According to revPBE0, CdMnSSe [Pmm2] (ferromagnetic configuration) has a computed electronic band gap of 2.39 eV. According to HSE06, Mg2ZrGeN4 [P2/m] has a computed electronic band gap of 1.89 eV. At the HISS level, Mn2Al3Ga3 [C222] shows a computed electronic band gap of 0.00 eV. At the r²SCAN level, MgHg2S3 [Cc] (ε_[010] = -2.4%, uniaxial) shows a computed electronic band gap of 1.02 eV.